Simulation summary

Crystal; Space group; Case; Functional; Result
LaHBrI; R3m; -; rVV10; theoretical energy band gap 3.06 eV
tetragonal Cu₃AsS₄; -; +1% [100] uniaxial strain; DFT (PBEsol); "near-Fermi-level density of states (DOS, window half-width ≈ 0.2 eV) 0.186 states/eV per atom; total energy per atom referenced to zero strain 0.335 meV/atom; uniaxial stress σ (positive in tension) 0.592 GPa"